compound; space group; method; result
NpCs3Cl6; #12; r²SCAN+U; "per-atom electron population of the occupied Cs(5p) states 6.0; normalized first moment of the occupied Cs 5p projected density of states about the VBM -8.30 eV; per-atom electron population of the occupied Np(6d) states 1.7; per-atom electron population of the occupied Np(5f) states 4.2; normalized first moment of the occupied Np 5f projected density of states about the VBM -0.28 eV; per-atom electron population of the occupied Cl(3p) states 5.6"
CrBeNaSe3; #63; HSE; theoretical band-gap energy 1.64 eV
C14H17N3O4; #2; r²SCAN+rVV10; theoretical band-gap energy 3.11 eV
SnBeCl4; #31; r²SCAN+rVV10; "energy above hull (E_hull) 41 meV atom⁻¹; cohesive energy 3.52 eV per atom; ρ_calc 2.95 g/cm3; energy of formation including the spin-orbit interaction -1.416 eV per atom"
Mo14NbHf; #65; r²SCAN; "ε_1 at 633 nm -1.5; imaginary dielectric function ε_2(633 nm) 30"
ErNi2Si2; I4/mmm; r²SCAN; "average net Bader charge per Er atom 1.66 e; average net Bader charge per Ni atom -0.62 e; average net Bader charge per Si atom -0.21 e"
VRbFrS3; #12; r²SCAN+rVV10; "electric field gradient V_zz at Fr 4.37 ×10²¹ V/m²; asymmetry parameter η of the Fr EFG tensor 0.10; electric field gradient V_zz at Rb -2.13 ×10²¹ V/m²; asymmetry parameter η of the Rb EFG tensor 0.62; magnitude of the Rb quadrupole coupling constant 6.89 MHz; maximum rubidium nuclear quadrupole resonance (NQR) frequency 3.66 MHz"
Au6PdHf2; #12; r²SCAN; "ħω_p (intraband, unscreened) 3.65 eV; lowest principal unscreened plasma frequency 2.90 eV; lowest plasmon energy ħω_pl 11.58 eV; α_s (opaque sample) 45 %; visible light transmission (VLT) through a 10 nm film 26 %; hyperbolic spectral bandwidth Δ(ħω) 0.00 eV"